First-principles data

[r2SCAN+rVV10] fluorinated wurtzite ZnO(10-10) with 11.9 F/nm², ligand transfer F* + BI3 → I* + BFI2, which hands I to a top Zn atom (originally bonded to 4 F and 1 O), surface unit cell of 1.34 nm² (remark: the surface is metastable, as it has a lower form): I-Zn separation at the saddle point (bond formed in the reaction) = 3.23 angstrom, B-F separation at the saddle point (bond formed in the reaction) = 1.33 angstrom, B-I separation at the saddle point (bond broken in the reaction) = 2.73 angstrom, minimum possible magnitude of the TS imaginary frequency = 82 1/cm
[PBE0-D3(BJ) on r2SCAN+rVV10 geometries] amorphous Na2Si2O5, reaction Na-O + NH3 → Na-NH2 + H-O of one molecule with one Na-O bond, at one 2.2 Å bond picked for a low transition state and for a low product, with the attacked Na bonded to 3 O, and the leaving O to 1 Si and 2 Na at angles of 87° and 145° to the bond (remark: barely checked against measurements; a learned potential made the glass; other bonds change too; probably about 0.2 eV too low, to judge by coupled cluster on molecules; the search is unsure in glasses with a metal): barrier to reaction from the molecule's energetically most favourable state beside the bond = 1.03 eV
[r2SCAN+rVV10] H-covered 3C-SiC(001)-2×1, reaction Cl(g) + H* → HCl(g) (abstraction by a radical) at a surface Si atom, 1.52 nm² cell (remark: an electron probably moves on adsorption; the surface has already gained unpaired spins): zero-point vibrational contribution to ΔE_ads in the pre-reaction state = 0.03 eV
[harmonic transition-state theory on r2SCAN+rVV10//rev-vdW-DF2] reaction IrO(Cp)* → Ir(Cp)* + O* on Ir(111) (remark: the same calculation in rev-vdW-DF2 missed its lab check on barriers; an adsorbate's ring lies on the surface, and has nearly left its metal; the barrier may be far too high, as the path may not begin at the reactant's lowest pose): log10(kf/s⁻¹) at 200 °C = 7.3, log10(kf/s⁻¹) at 300 °C = 8.5, log10(kf/s⁻¹) at 400 °C = 9.4
[HSE06 on r2SCAN geometries] Ga-Zn-O in the amorphous phase (Ga:Zn at. ratio 1:5), Zn atom (bonded to 4 O; 3.81 Å from the defect) at an O vacancy with one H 2.1 Å away (charge -1; as H on metal; the missing O was bonded to 1 Ga and 2 Zn; the metals nearest to the vacant site are Ga at 1.4 Å, Zn at 1.7 Å, Zn at 1.7 Å, Zn at 2.9 Å and Ga at 3.2 Å) (remark: such values missed their lab check; a learned potential made the glass; metals trap two of the electrons, and in HSE06 such forms are almost never as stable as charge +1): ⁶⁷Zn quadrupole coupling constant (C_Q) = 21.6 MHz
[LC-ωPBE-D3(BJ)/SMD//B3LYP-D4] Sn-N bond breaking by aqueous H3PO4 etchant on surface-oxidized Sn nitride (surface cluster model SnF3-NHSn(OH)3), 3 additional explicit H₂O, etchant at 1 mol L⁻¹, path starting with binding of the new group at the metal center (remark: this method missed its lab check; includes the metal's uptake of water; the metal may hold too few waters; forms with a further bridge, which can be much lower, were left out): Gibbs free energy of the reactant complex relative to the separated reactants at 25 °C = -167.3 kJ/mol, G_rel of the 1st TS (forming Sn–O bond, 25 °C, zero at separated reactants) = -139.3 kJ/mol, Gibbs energy with respect to the infinitely separated reactants of the intermediate with the bond intact and a new group other than water coordinated to the metal at 25 °C = -186.3 kJ/mol, relative free energy of TS2 at 25 °C (Sn-N cleavage, separated reactants taken as zero) = -88.2 kJ/mol, Gibbs free energy of the product complex relative to the separated reactants at 25 °C = -202.8 kJ/mol
[r2SCAN+rVV10] 180° domain wall on the (100) plane in tetragonal Pb0.667Sr0.333TiO3, 180-site random alloy, single realization (remark: not checked against measurements; its three steps pass no Sr): mean ΔEDW,mig (flat wall, single step) = 29 mJ/m²
[r2SCAN+rVV10] XeF2 adsorbed on GaN(0001) with NH2 on 3/4 of the top Ga atoms and NH3 on the remaining 1/4, non-dissociative adsorption, θ = 0.95 nm⁻² (remark: the slab has an unscreened polarization field; at best metastable, as a reacted form is lower in r2SCAN+rVV10): adsorption-induced deformation energy of the surface = 0.01 eV, molecular deformation energy on adsorption = 0.00 eV, interaction energy between the deformed adsorbate and the deformed surface = -0.35 eV, Ec^nl contribution to E_ads = -0.18 eV, ΔZPE_ads = 0.01 eV, maximum harmonic frequency of the adsorbate = 536 1/cm